Calculated properties

cubic intermetallic PtAl2 in Fm-3m, one F atom captured by the Al monovacancy, F adjacent to 2 Al, after one Pt hops from its regular site into the Al vacancy | r²SCAN (remark: not checked against measurements; the lowest interstitial has a host atom off its site, which may take a high barrier to reach; in the undisturbed crystal it would dissolve less, bind to vacancies more strongly and perhaps move faster) | binding energy of interstitial F to the vacancy (positive if they attract, without zero-point energy): 0.38 eV | binding energy of interstitial F to the vacancy (positive if they attract, with zero-point energy): 0.38 eV